DFT results

Task: estimate the G₀W₀@r²SCAN result for Y3HfN4 (Cmmm) (remark: a lower bound).
Answer: hot-hole lifetime at 2 eV (G0W0) 32.9 fs and hole IMFP at 2 eV (G0W0) 12.9 nm

Q: What does G₀W₀@r²SCAN give for NbS3-HP (No. 11)?
A: The hot-hole lifetime at 2 eV (G0W0) is 10.9 fs and the hole IMFP at 2 eV (G0W0) is 2.3 nm.